| Crystal | Space group | Case | Theory | Remark | Result |
|---|---|---|---|---|---|
| the reaction CH2* → CH* + H* on Si-terminated hexagonal MoSi2(10-11) | - | - | harmonic transition-state theory on RPBE//rev-vdW-DF2 | - | log10(kf/s⁻¹) at 200 °C 4.1; log10(kf/s⁻¹) at 300 °C 5.7; log10(kf/s⁻¹) at 400 °C 6.8; log10 kb (s⁻¹ per site, unit coverages) at 300 °C 7.9 |
| triply charged cation [SnF(H2O)5]³⁺ in water | - | S = 0 state in an octahedral environment | ωB97M-V/SMD//B3LYP-D4 with 12 explicit outer waters | - | intrinsic atomic orbital charge summed over the explicit outer waters 1.19 e |
| clean InP(001) with the (2×4) mixed-dimer reconstruction | - | reaction Sb(CH3)3(g) → Sb(CH3)2* + CH3* (dissociative adsorption; Sb(CH3)2 goes to the In atom and CH3 to the P atom) at the two atoms of one dimer (bare In and bare P), A = 2.77 nm² per surface cell | r2SCAN+rVV10 | - | transition-state interatomic distance of the Sb–In bond made in the reaction 2.83 Å; transition-state interatomic distance of the C–P bond made in the reaction 2.73 Å; TS bond length of the Sb–C bond that is cleaved 2.86 Å; lower bound on the TS imaginary frequency 413 1/cm |
| amorphous In-Ga-Zn oxide (In:Ga:Zn = 10:1:1) | - | O atom (bonded to 3 In and 1 Zn at 1.99 to 2.63 Å), defect-free, quenched sample 4 | HSE06 on r2SCAN geometries | such values missed their lab check; a learned potential made the glass | ¹⁷O quadrupolar coupling constant C_Q 3.68 MHz |
| gas-phase reaction Al(CH3CH(CH3)O)(CH3)2 + B(OH)(OSiH3)2 → Al(OB(OSiH3)2)(CH3CH(CH3)O)(CH3) + CH4 | - | second reactant: a molecular model of boron's hydroxyl; surface modeled: silica | ωB97X-D3(BJ) | the new group bends back onto the metal, which a surface may not allow | molar reaction entropy ΔrS at T = 298 K and p = 1 bar -74.7 J/(mol K); ΔZPE of reaction 0.7 kJ/mol |
| cleavage of the Ge–Ge bond in the Ge cluster model GeH2F-GeH3 by aqueous OH⁻ | - | microsolvated by 3 extra waters, 1 mol/L etchant, associative route | ωB97M-V/C-PCM//B3LYP-D4 | this method missed its lab check; ωB97M-V's barriers for Ge and SiGe are far above those from measured etch rates | ΔG‡ at 25 °C (maximum rise in G from the reactants or any prior minimum) 77.4 kJ/mol; lg(k/s⁻¹) per bond from Eyring theory at 25 °C and c(etchant) = 1 mol/L -0.8 |
| Zr2Al | I4/mcm | (101) top surface, current along [11-1], single crystal with fully diffuse surfaces | r2SCAN + a Boltzmann size-effect model | not checked against measurements; its bulk resistivity comes from a calculation that missed its lab check | film resistivity ρ at t = 5 nm, T = 295 K 64.4 μΩ cm; film resistivity ρ at t = 10 nm, T = 295 K 55.2 μΩ cm; film resistivity ρ at t = 20 nm, T = 295 K 51.1 μΩ cm |
| layered h-AlN (constrained to planar sheets) | - | on a wurtzite-phase (0001) template at -2% epitaxial strain | r2SCAN+rVV10 | - | ECN of Al 3.2; mean bond distance of Al to its bonded neighbours 1.768 Å; ECN of N 3.2; mean bond distance of N to its bonded neighbours 1.768 Å |
| polar orthorhombic (Pca21) ZrO2 with Nb on 12.5% of the cation sites and N on 6.25% of the anion sites | - | stress-free, one quasi-random Zr28Nb4O60N4 cell, uniform polarization reversal with oxygen crossing the cation planes, through Pbcm | r2SCAN+rVV10 | not checked against measurements | transition-state energy for polarization switching, relative to the initial polar state 113.1 meV per formula unit; energy of the switched state relative to the initial state, with the dopant sites unchanged 6.1 meV per formula unit; ferroelectric polarization Ps along c, half of the total reversal 2P_s 66.0 μC/cm² |
| pseudomorphic Co on Pt(110) | - | 2 monolayers | r2SCAN+rVV10 | the slab's magnetism may be an artefact | surface work function 4.24 eV; shortest distance between the first layer and substrate Pt atoms 2.60 Å; q_Bader per atom (first layer) 0.32 e; top-layer spin magnetic moment per atom (Hirshfeld, absolute value) 2.12 μB; d-band centre of the outermost atomic layer, referenced to the Fermi energy -1.75 eV |
| titanium nitride | Fm-3m, #225 | suspended 0.98 nm diameter [110]-oriented nanowire, modeled as a periodic Ti12N12 cell of 24 atoms | PBEsol on rescaled r2SCAN geometries | a lower magnetic state may have been missed | maximum atomic magnetic moment 0.49 μB; minimum local magnetic moment (negative if antiparallel to the largest) -0.49 μB; Σμ_i over all atoms in the 24-atom cell 0.00 μB |
| iPrOH adsorbed on Ir(111), with a quarter layer of O in fcc hollows (2×2) | - | 0.98 intact molecules per nm² | vdW-DF2 | - | minimum O-Ir distance between adsorbate O and surface Ir 2.33 Å |